Computed values

The (100) surface plane of tetragonal AlRu4Ti3 (I4/mmm, #139) (6.4 Å film) was studied in DFT-HSE06, where its work function equals 4.54 eV.
The (101) surface plane of tetragonal Al3Nb5 (I4/mcm, #140) (11.3 Å film) was studied in r2SCAN+D3(BJ)-ATM, where its work function equals 4.09 eV.
The (100) surface plane of tetragonal Pd2CaPAs (I4mm, #107) (8.4 Å film) was studied in WC, where its work function equals 3.88 eV.
The (100) surface plane of monoclinic TaVC2 (C2/m, #12) (19.4 Å film) was studied in DFT-PBEsol, where its work function equals 4.02 eV.
The (010) surface plane of monoclinic CrCoP2 (P21/m, #11) (10.7 Å film) was studied in DFT-r2SCAN (remark: doubtful), where its work function equals 4.78 eV.
The (101) surface plane of tetragonal YMg5 (P4/mmm, #123) (6.7 Å film) was studied in HISS, where its work function equals 3.49 eV.
Within optB88-vdW, the (110) surface plane of tetragonal Pt3Rh5 (P4/mmm, #123) (9.6 Å film) is found to have a work function of 5.64 eV.
The (001) surface plane of cubic ReSeTe (F-43m, #216) (15.3 Å film) was studied in r2SCAN+rVV10, where its work function equals 4.73 eV.
Within DFT-r2SCAN, the (10-10) surface plane of trigonal In2TaTi3 (P-3m1, #164) (12.1 Å film) is found to have a work function of 4.00 eV.
Within DFT-r2SCAN, a thin (100)-oriented layer of SnRuCa (about 9 Å thick (on the ordered crystal's own axes), with Sr for the outermost Ca) is found to have a work function of 3.20 eV.
The (101) surface plane of tetragonal CoTa4P (P4/mcc, #124) (3.8 Å film) was studied in DFT-r2SCAN, where its work function equals 4.11 eV.
Within DFT-PBEsol, the (010) surface plane of monoclinic Au2La3Si4 (C2/m, #12) (6.4 Å film) is found to have a work function of 3.62 eV.
Within MS-PBEl, the (101) surface of Ti3Sb (I4/mcm) (11.6 Å film) is found to have a work function of 3.53 eV.
The (100) surface plane of tetragonal In5Ti2Zr (I4/mmm, #139) (6.4 Å film) was studied in DFT-r2SCAN, where its work function equals 4.20 eV.
The (110) surface plane of tetragonal W3Nb2Ta (P4/mmm, #123) (6.8 Å film) was studied in DFT (LDA), where its work function equals 4.61 eV.
The (100) surface plane of tetragonal Sn2La4O (I4/mmm, #139) (9.6 Å film) was studied in r2SCAN+D3(BJ)-ATM, where its work function equals 2.78 eV.
The (101) surface plane of tetragonal Rh5Hf4Sc (P4/mmm, #123) (9.5 Å film) was studied in DFT-HSE06, where its work function equals 3.61 eV.
Within DFT-PBEsol, the (100) surface of Mg2Pd5Al (Pbam) (13.5 Å film) is found to have a work function of 4.16 eV.
The (110) surface plane of tetragonal AlNi2Mg (P4/mmm, #123) (6.1 Å film) was studied in DFT-PBEsol, where its work function equals 4.39 eV.
Within DFT-PBEsol, the (100) surface of VNiSi (Pnma) (14.8 Å film) is found to have a work function of 4.86 eV.
An atomically thin sheet of 1T-HfTe2 (P-3m1, #164) (3 layers) was studied in r2SCAN+D3(BJ), where its work function equals 4.82 eV.
A (11-20) film of ScAuIn (about 9 Å thick) was studied in DFT-HSE06, where its work function equals 4.44 eV.
Within r2SCAN+SOC, the (100) surface plane of orthorhombic Nb2Hf2CN2 (Imm2, #44) (11.0 Å film) is found to have a work function of 3.04 eV.
Within DFT-r2SCAN, the (001) surface plane of monoclinic Ni3Ru4 (C2/m, #12) (22.8 Å film) is found to have a work function of 4.69 eV.